{"formula": "ZrC₂O₆", "sg": "C2/c, No. 15", "xc": "r²SCAN+rVV10", "volume [Å^3/atom]": 14.2}
{"formula": "strontium yttrium manganese oxide Sr₂YMnO₅", "sg": "P4̄2m, No. 111", "xc": "r²SCAN+U", "volume [Å^3/atom]": 15.4}
{"formula": "Ga2SiTe5", "sg": "P-3m1", "xc": "r²SCAN+rVV10", "volume [Å^3/atom]": 29.8}
{"formula": "beryllium chromium molybdenum nitride Be₃CrMo₂N₆", "sg": "Cm, No. 8", "xc": "DFT (r2SCAN)", "volume [Å^3/atom]": 8.4}